[rev-vdW-DF2] solid Ga(iPr-guan)2H, molecular solid, P21/c, 4 f.u. per primitive cell, assumed isostructural with the aluminum analogue: mean Ga–N bond distance = 2.074 Å, shortest intermolecular hydrogen–hydrogen contact distance = 2.13 Å, shortest intermolecular C···H distance = 2.78 Å, shortest intermolecular carbon–carbon contact distance = 3.48 Å, shortest intermolecular Ga···C distance = 4.13 Å